Simulation summary

r²SCAN+rVV10 gives ZnBeSe₂ (#122) a magnetization M of 0.00 μ_B/atom. RPBE predicts that a (11̄0)-oriented surface of Nb₃V₇O₂₀ (#8) has a ΔE_H (RPBE) of -0.17 eV. r²SCAN predicts that Mg₃₂TeSe₂₅S₆ (#187) has an atomic volume of 20.2 Å3/atom. G0W0@r²SCAN gives CaBiSbO₆ (#149) a calculated Eg^QP (G₀W₀) of 3.77 eV. r²SCAN gives Zn₆Ga₂O₉ (#162) a mass per unit volume of 6.58 g/cc, an energy relative to the most stable decomposition products of 140 meV/atom and a cohesive energy (E_coh) of 3.98 eV atom⁻¹. r²SCAN0 predicts that Ba₁₆AgHf₃O₂₄ (#2) has a formation energy from the elements of -2.86 eV atom⁻¹. RPBE predicts that a (110)-oriented surface of CoCu₁₂ (#204) (remark: on (110), next to Cu) has a RPBE activation energy for CO₂ dissociation from the gas phase of 1.35 eV, a CO₂ dissociation TS energy (RPBE) of 1.35 eV and an E_ads(dissociated CO₂, adjacent fragments, RPBE) of 1.01 eV. r²SCAN+rVV10 gives GeTa2O6 (C2/c) (temperature: 1200, phases: crystal) a volume of the crystal at 1200 K from ab initio molecular dynamics of 12.93 Å3/atom. r²SCAN gives Re₃Ge₇ (#63) a magnetization M of 0.00 μ_B/atom. r²SCAN+U+rVV10 predicts that the (11-1) surface of La5W2O12 (C2/m) has a γ_surf of 1.15 J/m². r²SCAN gives Y₂TcRh₅B₂ (#139) a bulk modulus B0 of 183 GPa. HSE06 predicts that Zn3(BO3)2 (P-1) has a calculated band-gap energy of 4.73 eV. r²SCAN predicts that BaMg₂N₂ (#164) has an atomic volume of 15.7 Å3/atom. RPBE gives a (0001)-oriented surface of Ni₁₂Cu₂Al₁₃Ge₂ (#164) (slab: large) a ΔE_Cl (RPBE) of 0.12 eV. HSE06 predicts that AgCuSiSe₃ (#9) has a calculated Eg^dir of 1.35 eV and a calculated Eg^SOC of 1.32 eV. r²SCAN predicts that Mg₃B₂N₄ (#68) has a mass per unit volume of 1.93 g/cc, an energy relative to the most stable decomposition products of 44 meV/atom and a cohesive energy (E_coh) of 5.16 eV atom⁻¹. HSE06 gives Na₁₈AuV₅Cl₃₆ (#10) a calculated band-gap energy of 2.16 eV. r²SCAN gives Mg₂Zr₃N₅ (#194) a formation energy from the elements of -1.67 eV atom⁻¹. r²SCAN+rVV10 gives RaCO3 (P21/m) a formation energy from the elements of -2.41 eV atom⁻¹. r²SCAN+rVV10 gives Ba₃Ge₄Te (#161) an atomic volume of 34.6 Å3/atom. PBEsol predicts that a (202̄1)-oriented surface of CaRh₃Ga₂ (#191) has an E_vac − EF of 4.22 eV. r²SCAN gives NaAl₅ON₅H (#12) a mass per unit volume of 2.97 g/cc and a cohesive energy (E_coh) of 5.25 eV atom⁻¹. r²SCAN predicts that Al₃Si (#221) has a mass per unit volume of 2.95 g/cc, an energy relative to the most stable decomposition products of 155 meV/atom, a cohesive energy (E_coh) of 3.71 eV atom⁻¹ and an electronic density of states at the Fermi level N(EF) of 0.36 per eV per atom. HSE06 gives La₂Y₆₈Hf₃Mo₁₁O₁₄₄ (#1) a calculated band-gap energy of 3.20 eV. the study of doping limits (r²SCAN+rVV10, against HSE06's band edges) predicts that KLa2AgTe4 (P2/m) has a lowest Fermi level attainable by p-type doping, referenced to the VBM of 0.80 eV, an E_CBM − E_pin for n-type doping of 0.49 eV and a lower of the n-type and p-type doping limits of 0.49 eV. r²SCAN predicts that Mg₂Sc₂Te₅ (#194) has a magnetization M of 0.00 μ_B/atom. PBEsol gives Na₂GeO₃ (#144) a mass per unit volume of 3.27 g/cc and an energy relative to the most stable decomposition products of 58 meV/atom. Experiment gives Na2GeO3 (orthorhombic, Cmc21) a density of 3.31 g/cm³. PBEsol gives a (010)-oriented surface of YTi₃TaN₅ (#59) an E_vac − EF of 2.95 eV. HSE06 gives AlSiCN (Pca21) (carriers: holes) (remark: or more) a HSE06-calculated hole mass mh along the highest-mass direction of 50 m_e. r²SCAN predicts that VFe3B4 (P21/m) has a highest magnetic moment on any atom of 2.21 Bohr magnetons, a spontaneous magnetization of 0.00 T, a modulus of the electron spin polarization P(EF) of 0.00 % and a lowest energy among non-FM spin configurations, referenced to FM of -8 meV per magnetic atom. r²SCAN gives Nb₄GaC₃ (#194) an atomic volume of 12.9 Å3/atom. PBEsol gives NiPbBi2 (Pnma) a magnetization M of 0.00 μ_B/atom.